Computed values

Crystal  Symmetry  Method  Calculated least direct gap [eV]
RuBrCl5  C2/c  r2SCAN+rVV10  0.79
Ba3Si6O9N4  P3  r2SCAN  5.38